Computed values

AlGaN2 (Pmn21)
functional: DFT-PBEsol
computed band gap: 2.89 eV

Be2LiNaSb2 (No. 164), +3.6% strain applied along the [11-20] axis
functional: GW (G₀W₀@HSE06)
computed band gap: 1.36 eV

BaCdHP (No. 186), lattice fixed to that of BaCaPH
functional: DFT-HSE06
computed band gap: 1.16 eV

InAl2PAs2 (Imm2), at 2 GPa
functional: TPSSh
computed band gap: 2.07 eV

InLuOY2 (No. 123)
functional: DFT (LDA)
computed band gap: 0.00 eV

AuClCsF2 (No. 12)
functional: HSE03
computed band gap: 2.53 eV

CaO2 (C2/c), -4.5% biaxial strain in the (001) plane
functional: r2SCANh
computed band gap: 4.69 eV

PtNiGe2Si2 (R-3m), +2.4% uniaxial strain along [0001]
functional: DFT (LDA)
computed band gap: 0.00 eV